| Formula | Symmetry | System | Theory | Remark | Result |
|---|---|---|---|---|---|
| tetragonal Fe13Ir3 intermetallic | P4/mmm | (112) face | r2SCAN | - | E_surf 2.7 J/m² |
| In2W3O12 | Pbcn | - | HSE06 | - | calculated smallest direct band-gap energy Eg,dir 6.18 eV |
| orthorhombic HfAg intermetallic | Cmcm | - | r2SCAN | - | shear modulus of elasticity 27.3 GPa; Young's modulus (Y) 76.1 GPa |
| tetragonal BiI4LaO4Pr2 | P4mm | - | r2SCAN | 4f moments left out | magnetic moment per atom 0.0 μB per atom |
| CaTh4(AsO4)6 | P1 | - | HSE06 | - | calculated smallest direct band-gap energy Eg,dir 6.16 eV |
| antiperovskite Ba3OSn (210) surface | Pm-3m | - | r²SCAN+rVV10 | - | E_surf 0.8 J/m² |
| hexagonal Mg2Cu intermetallic | P6222 | - | r2SCAN | - | magnetic moment per atom 0.0 μB per atom |
| Na2(BH4)Cl | P4/nbm | - | r²SCAN+rVV10 | - | shear modulus of elasticity 16 GPa; Young's modulus (Y) 40 GPa |
| tetragonal indium bismuth phosphide In2BiP | I-42d | - | r²SCAN+rVV10 | - | area fraction of {001} facets in the Wulff shape 2 % |
| tetragonal As3Sc7Se | P4/nmm | - | r2SCAN | the magnetic order is undecided | magnetic moment per atom 0.1 μB per atom |
| Hg2SnSiAs4 | I-4 | - | r²SCAN+rVV10 | - | formation energy per atom 0.0 eV atom⁻¹ |
| Ba4Ir3O12 | R-3m | - | r2SCAN | - | bulk modulus B0 66 GPa |
| triclinic BaF4O2Te | P1 | - | r2SCAN | - | bulk modulus B0 41 GPa |
| Si14B4C17 | R3m | - | HSE06 | - | calculated smallest direct band-gap energy Eg,dir 2.39 eV; crystal density 3.04 g/cm3; energy above the lowest-energy combination of other phases 90 meV per atom |
| Cs2BeSiTe4 | C2 | - | HSE06 | - | calculated energy band gap 2.2 eV |
| monoclinic cesium rubidium scandium oxide CsRbSc2O4 | Pc | - | r²SCAN+rVV10 | - | formation energy per atom -3.0 eV atom⁻¹ |
| Cr2Te4O11 | P21 | - | r2SCAN | - | maximum atomic magnetic moment μ_max 2.38 μB; μ_0M_s 0.00 T; energy advantage of parallel spin alignment over the best alternative arrangement -2 meV per magnetic atom |
| orthorhombic rhenium iron phosphide ReFeP (100) surface | Pnma | NM calculation | r2SCAN | - | E_surf 3.0 J/m² |
| trigonal As2F6Hg6S2Si | P3m1 | - | r²SCAN+rVV10 | - | shear modulus of elasticity 5 GPa; Young's modulus (Y) 15 GPa |
| NiBe | Pm-3m | (110) surface, no spin | r2SCAN | - | vacuum work function 5.2 eV |
| monoclinic tin oxide Sn5O6 | C2/c | - | r2SCAN | - | bulk modulus B0 30 GPa |
| monoclinic magnesium zinc oxide Mg2ZnO3 | C2/m | - | r2SCAN | - | calculated energy band gap 3.9 eV |
| cubic Ni5Zn6Ga2 intermetallic | I-43m | (110) face | r2SCAN | - | adsorption energy of intact H2O (r²SCAN) -0.41 eV |
| orthorhombic nickel gallium phosphide Ni4GaP (010) surface | Pmc21 | - | the study of adsorption in the RPA (on RPBE's orbitals and structures) | - | energy of on-top CO relative to the most favourable alternative site in the random-phase approximation -0.27 eV; ΔE_RPA (top − best non-top site) for H adsorption 0.32 eV |
| monoclinic strontium palladium tin oxide Sr15PdSn8O32 | Pm | - | r2SCAN | - | magnetic moment per atom 0.0 μB per atom |
| YNi3Cu2 | P6/mmm | (11-20) surface, no spin | r2SCAN | - | vacuum work function 4.1 eV |
| tetragonal AsLi3S8Zn4 | P-4 | - | r2SCAN | - | shear modulus of elasticity 23 GPa; Young's modulus (Y) 60 GPa |
| Ca3TeO6 | R3 | - | r2SCAN | - | shear modulus of elasticity 60 GPa; Young's modulus (Y) 152 GPa |
| orthorhombic N4Zn2 | Pna21 | - | DD-RSH-CAM with spin-orbit coupling | - | calculated energy band gap 4.9 eV |
| clinopyroxene magnesium metagermanate (010) surface | - | - | r2SCAN | - | E_surf 1.0 J/m² |
| rhombohedral gadolinium indium selenide GdIn13Se21 | R3 | - | r²SCAN+rVV10 | the magnetic order is undecided | magnetic moment per atom 0.2 μB per atom |
| TiGe | Pnma | (210) surface | PBEsol | - | E_surf 1.3 J/m² |